First-principles data

YV$_2$Si$_2$ [I4/mmm] / DFT (r2SCAN) / NN Si–Si separation: 2.42 Å / distance between the nearest vanadium and silicon atoms: 2.50 Å / distance between the nearest yttrium and silicon atoms: 2.99 Å
Cs$_3$FeCl$_5$ [I4/mcm] / r²SCAN+U+rVV10 / c-axis electron effective mass: 12 m_0
FePd$_8$Al$_2$ [C2/m] / DFT (r2SCAN) / C$_{46}$: 15.2 GPa
SrCu$_2$Sb$_2$ [I4/mmm] / DFT (r2SCAN) / real part of the dielectric constant at a wavelength of 633 nm: 2.7 / imaginary dielectric function ε$_2$(633 nm): 13
Ba2MnHfO6 [Fm-3m] / r²SCAN+U / E_above_hull: 47 meV atom⁻¹ / theoretical density: 7.67 g/cm^3 / ΔE$_f$ with SOC: -3.106 eV atom⁻¹
YAgGa [P-6m2] / DFT (r2SCAN) / Ga 4p electron count per atom (filled states): 2.6 / occupied Ga 4p band center relative to the Fermi level: -2.17 eV
LiY(CO$_3$)$_2$ [C2/c] / DFT (r2SCAN) / theoretical lowest direct bandgap: 5.76 eV
MgPt$_9$Ga$_2$ [P4/mmm] / DFT (r2SCAN) / unscreened intraband plasma energy: 4.58 eV / smallest principal Drude plasma energy ħω_p: 4.09 eV / position of the lowest plasmon resonance: 20.94 eV / solar absorptance α$_s$ (opaque): 39 % / light transmittance τ$_v$ of a 10 nm layer: 11 % / width of the hyperbolic region: 0.00 eV